Simulation summary

Q: What does PET-MAD-S 1.6 (machine-learned potential) give for tetragonal HfZrC2 [P4/mmm] (-3.6% [001] uniaxial strain)?
A: The strain energy per atom is 25.65 meV/atom and the σ (uniaxial, tension positive) is -18.74 GPa.